Simulation summary

Task: estimate the PBEsol result for Co2Ni8Rh (C2/m).
Answer: heat of formation 0.01 eV/atom

Task: estimate the PBEsol result for B4Co2Ti (Immm).
Answer: heat of formation -0.69 eV/atom

Task: estimate the MACE-MPA-0 (machine-learned potential) result for Ba3Pb2Si2Zn2 (Cm).
Answer: heat of formation -0.35 eV/atom

Q: What does r²SCAN+rVV10 give for MoS4Se2Sn2 (C2/m)?
A: The heat of formation is -0.51 eV/atom.